First-principles data

transition-state theory on ωB97M-V//r2SCAN+rVV10 run on methylated amorphous SiO₂ with 2.8 × 10¹⁴ Si-CH₃/cm² and 1.4 × 10¹⁴ OH/cm² (SiOCH model), reaction O-H* + Si3H8 → O-SiH(SiH3)2* + H2, at a gas pressure of 10 Pa, in a 1.45 nm² simulation cell (remark: r2SCAN+rVV10 missed its lab check on sticking probabilities; one patch of a glass that a learned potential made; the slab may have a lower form) finished: base-10 logarithm of the per-site net rate in s⁻¹ at 150 °C, assuming no competing reactions = -14.2, base-10 logarithm of the per-site net rate in s⁻¹ at 250 °C, assuming no competing reactions = -11.6, base-10 logarithm of the per-site net rate in s⁻¹ at 350 °C, assuming no competing reactions = -9.8, base-10 logarithm of the per-site net rate in s⁻¹ at 450 °C, assuming no competing reactions = -8.5
transition-state theory on ωB97M-V//r2SCAN+rVV10 run on amorphous Si3N4 with 4.3 NH2 and 4.3 NH per nm², carrying the product of N-H* + Mo(NtBu)2(NMe2)2 → N-Mo(NtBu)2(NMe2)* + HNMe2, reaction Mo(NtBu)2(NMe2)* + H2 → MoH(NtBu)2* + HNMe2, at a gas pressure of 10 Pa, in a 2.33 nm² simulation cell (remark: not checked against measurements; its edge-sharing tetrahedra may be unusually reactive; one patch of a glass that a learned potential made; the adsorbed and transition states count from slightly different forms of the surface; the reference surface relaxed to a lower form; the slab has a lower form) finished: base-10 logarithm of the per-site net rate in s⁻¹ at 150 °C, assuming no competing reactions = -14.8, base-10 logarithm of the per-site net rate in s⁻¹ at 250 °C, assuming no competing reactions = -11.5, base-10 logarithm of the per-site net rate in s⁻¹ at 350 °C, assuming no competing reactions = -9.3, base-10 logarithm of the per-site net rate in s⁻¹ at 450 °C, assuming no competing reactions = -7.8